DFT results

Within r2SCAN+rVV10, a Cl atom (bonded to Zr; one of 3 alike) of intact adsorbed ZrCl4 on amorphous Al2O3 surface at a coverage of 7.2 F atoms per nm² (coverage 0.90 per nm²) (remark: one small patch, and a learned potential made the glass; the surface is metastable, as it has a lower form; a bond of the surface opens) is found to have a d(Cl–Zr) of 2.31 Å and a height z (z = 0 at the top heavy atom of the adsorbate-free surface) of 3.0 Å. Rh(EtCp)(cod) adsorbed on Rh(111) (cod: 1,5-cyclooctadiene) was studied in detailed balance with unit sticking on optB88-vdW//rev-vdW-DF2 (remark: the same calculation in rev-vdW-DF2 missed its lab check on binding energies), where its desorption rate constant at 200 °C, log10(k/s⁻¹) equals 0.5, its desorption rate constant at 300 °C, log10(k/s⁻¹) equals 3.5 and its desorption rate constant at 400 °C, log10(k/s⁻¹) equals 5.5. a freestanding (110)-oriented rutile TiO2 (P42/mnm) film 6 cation layers thick (bare) was studied in HSE06 on r2SCAN+rVV10 geometries (remark: not checked against measurements; the k-mesh can miss a band edge), where its average bulk-based EA of the two surfaces equals 4.83 eV. the gas-phase reaction AlF2I → AlFI + F was studied in PBE0-D3(BJ) (remark: not checked against measurements), where its reaction enthalpy at 298 K equals 607.7 kJ/mol and its ΔS at 298 K and 1 bar equals 143 J/(mol K).